Q: What does DFT (PBE) give for a neutral Ni monovacancy in InNi2Sc2 (P4/mbm) (supercell size: 30 atoms) (remark: doubtful: the average over energy may be far from the value at the Fermi level itself, and can even change the other way)?
A: The density of states within about 0.4 eV of the Fermi energy is 0.737 states/eV per atom.

Q: What does DFT (PBEsol) give for WFeCo2P2 (Pmn21)?
A: The density of states within about 0.4 eV of the Fermi energy is 0.762 states/eV per atom, the spin polarisation near the Fermi level is -9.24 % and the maximum spin magnetic moment on a single atom is 1.782 μ_B.

Task: estimate the DFT (r2SCAN) result for VTiSi4 (C2).
Answer: density of states within about 0.4 eV of the Fermi energy 0.422 states/eV per atom

Task: estimate the DFT (PBE) result for a neutral Al monovacancy in Al6Zr10O (P-31m) (supercell size: 34 atoms).
Answer: density of states within about 0.4 eV of the Fermi energy 0.871 states/eV per atom

Q: What does DFT (PBE) give for HfTi2CN2 (P3m1)?
A: The density of states within about 0.4 eV of the Fermi energy is 0.357 states/eV per atom.

Task: estimate the DFT (PBEsol) result for Zr-site Sc (site 6 of 6) in Co4Zr6GeSi5 (Cm) (x_Sc = 8.33%).
Answer: density of states within about 0.4 eV of the Fermi energy 0.754 states/eV per atom

Q: What does DFT (r2SCAN) give for a neutral N monovacancy in SrN2 (I4/mmm) (supercell size: 24 atoms)?
A: The density of states within about 0.4 eV of the Fermi energy is 0.520 states/eV per atom.

Task: estimate the MS2 result for a neutral Pt monovacancy in hexagonal SnPt (supercell size: 32 atoms).
Answer: density of states within about 0.4 eV of the Fermi energy 0.394 states/eV per atom

Task: estimate the DFT (PBE) result for ZrTiSi2Ge2 (P2).
Answer: density of states within about 0.4 eV of the Fermi energy 0.362 states/eV per atom

Task: estimate the DFT (PBE) result for rock-salt ScN (Fm-3m).
Answer: density of states within about 0.4 eV of the Fermi energy 0.034 states/eV per atom, GH 154.8 GPa, VRH Young's modulus 368.9 GPa, c11 383.3 GPa, c12 107.3 GPa and c44 167.2 GPa

Task: estimate the LAK result for Ti-site Mg in Al3NiPtTi (Amm2) (x_Mg = 25%).
Answer: density of states within about 0.4 eV of the Fermi energy 0.484 states/eV per atom

Task: estimate the DFT (LDA) result for Mo3W2NbS6Se6 (P-62m) (remark: doubtful).
Answer: density of states within about 0.4 eV of the Fermi energy 0.197 states/eV per atom